r2SCAN meta-GGA predicts that NiCo2S4 (nickel cobalt sulfide) in No. 12 has a modulus of rigidity (G) of 59 GPa and a Young's modulus (Y) of 146 GPa.
a photovoltaic cell's simulation (drift-diffusion, with HSE06's gap and AMSET on r2SCAN's bands) gives BaTe3 (barium tritelluride) in No. 113 a η_cell under solar irradiation of 12.4 %, a J–V curve fill factor under solar irradiation of 76 %, a short-circuit photocurrent normalised to incident solar power of 240 mA/W and a Voc (solar illumination) of 0.68 V.
r2SCAN meta-GGA gives Zr2Co2Zn (112) in No. 71 a work function φ of 4.03 eV.
diffusion Monte Carlo on cohesion (with LDA's fixed nodes) predicts that B18H16S2 in P21/c has an E_coh (DMC) of 4.31 eV atom⁻¹.